{"compound": "gaseous InF2(C2H5)", "method": "rev-vdW-DF2//r²SCAN+rVV10", "remark": "only r2SCAN+rVV10 has a lab check's verdict", "dimerisation energy (per dimer, negative if bound) [eV]": -1.91}
{"compound": "polar orthorhombic zirconia", "system": "chromium substitutional on zirconium, with the pure elements as reservoirs", "method": "rev-vdW-DF2 with HSE06 band edges", "remark": "not checked against measurements", "formation energy with Fermi level in mid gap [eV]": 5.50, "most stable charge with Fermi level in mid gap [e]": -1}